Calculated properties

crystal; space group; functional; remark; formation energy [eV/atom]
SrPbTi2O6; I-42m; SevenNet-0 (machine-learned potential); -; -2.75
monoclinic ordered PtTe₀.₅Se₁.₅; #10; PET-MAD-S 1.6 (machine-learned potential); doubtful: it includes the strain energy of another functional's geometry; -0.42